Formula; Symmetry; Method; Result
Bi1 O6 Os1 Pb1; P-31c, No. 163; r²SCAN; electronic density of states N(EF) with SO coupling 0.34 per eV per atom
Zr2Ir3Al9; Cmcm; r²SCAN; "electronic density of states N(EF) with SO coupling 0.11 per eV per atom; cohesive energy with SOC 5.36 eV per atom"
VSb3Se8; R-3m; r2SCAN+rVV10; electronic density of states N(EF) with SO coupling 0.20 per eV per atom
Ag2SnSe2; C2/c; r2SCAN+rVV10; electronic density of states N(EF) with SO coupling 0.02 per eV per atom
Au2 Cu3 Ga2; C2/m, No. 12; r²SCAN; electronic density of states N(EF) with SO coupling 0.26 per eV per atom
B1 H1 Hg1 S1; R3m, No. 160; r2SCAN+rVV10; electronic density of states N(EF) with SO coupling 0.02 per eV per atom
Ir1 Mn3 Nb2; C2/m, No. 12; r²SCAN; "electronic density of states N(EF) with SO coupling 0.90 per eV per atom; cohesive energy with SOC 5.07 eV per atom"
Al2 Fe1 Pt8; C2/m, No. 12; r²SCAN; "electronic density of states N(EF) with SO coupling 0.66 per eV per atom; cohesive energy with SOC 5.33 eV per atom"
Ba2SbO2Se2; I4/mmm; r²SCAN; electronic density of states N(EF) with SO coupling 0.16 per eV per atom
Ca1 Pt5 Sb1; R-3, No. 148; r²SCAN; electronic density of states N(EF) with SO coupling 0.70 per eV per atom
As2 Ni1 Ta1; P-3m1, No. 164; r²SCAN; electronic density of states N(EF) with SO coupling 0.50 per eV per atom
F6 Hg1 Na3; R3, No. 146; r²SCAN; electronic density of states N(EF) with SO coupling 0.88 per eV per atom
In6Ga5Sn; C2/m; r²SCAN; electronic density of states N(EF) with SO coupling 0.41 per eV per atom
Bi1 In4 Pd15; P4/mmm, No. 123; r²SCAN; electronic density of states N(EF) with SO coupling 0.64 per eV per atom
Sr2PdPt3Sn4; P-4m2; r²SCAN; electronic density of states N(EF) with SO coupling 0.43 per eV per atom
Cs2 O12 Os1 Pa3; R-3m, No. 166; r²SCAN; electronic density of states N(EF) with SO coupling 0.27 per eV per atom
YCoSb2; P4/nmm; r²SCAN; electronic density of states N(EF) with SO coupling 0.37 per eV per atom
Ir1 Pd3 Se8; R-3m, No. 166; r2SCAN+rVV10; electronic density of states N(EF) with SO coupling 0.39 per eV per atom
Zr3Au2Al4; C2/m; r²SCAN; electronic density of states N(EF) with SO coupling 0.46 per eV per atom
Ca2Ir3AlSi4; P-4m2; r²SCAN; "electronic density of states N(EF) with SO coupling 0.47 per eV per atom; cohesive energy with SOC 5.35 eV per atom"
Ba2 Bi4 Rh3; Fmmm, No. 69; r2SCAN+rVV10; electronic density of states N(EF) with SO coupling 0.52 per eV per atom
Ba1 Pt2 Sn2; P2_1/m, No. 11; r²SCAN; electronic density of states N(EF) with SO coupling 0.43 per eV per atom
Ag4SbSe; P4/mmm; r²SCAN; electronic density of states N(EF) with SO coupling 0.17 per eV per atom
Al1 Ga2 Hf3 Ni1 Rh2; Amm2, No. 38; r²SCAN; electronic density of states N(EF) with SO coupling 0.50 per eV per atom
Hf1 Ni3; P6_3/mmc, No. 194; r²SCAN; "electronic density of states N(EF) with SO coupling 0.26 per eV per atom; cohesive energy with SOC 5.42 eV per atom"
Au2 Mn2 Pd3; C2/m, No. 12; r²SCAN; electronic density of states N(EF) with SO coupling 0.39 per eV per atom
Ba1 Ca1 Pt2; P-6m2, No. 187; r²SCAN; electronic density of states N(EF) with SO coupling 0.31 per eV per atom
Al1 Ir2 Mg2; Immm, No. 71; r²SCAN; "electronic density of states N(EF) with SO coupling 0.40 per eV per atom; cohesive energy with SOC 4.50 eV per atom"
HfZr2Cu3Al3; Amm2; r²SCAN; "electronic density of states N(EF) with SO coupling 0.31 per eV per atom; cohesive energy with SOC 4.87 eV per atom"
Cu5 Pd2 Pt1; I4/mmm, No. 139; r²SCAN; electronic density of states N(EF) with SO coupling 0.27 per eV per atom
Au1 Co1 Te4; C2/m, No. 12; r2SCAN+rVV10; electronic density of states N(EF) with SO coupling 0.37 per eV per atom
Al1 Au5 Sn2; C2/m, No. 12; r²SCAN; electronic density of states N(EF) with SO coupling 0.32 per eV per atom